{"formula": "2D heterostructure phosphorene/CdI2", "xc": "r2SCAN+rVV10 with HSE06 band edges", "remark": "this method failed a lab check: barrier for holes", "valence band discontinuity ΔE_v (positive if higher in CdI2) [eV]": -1.28}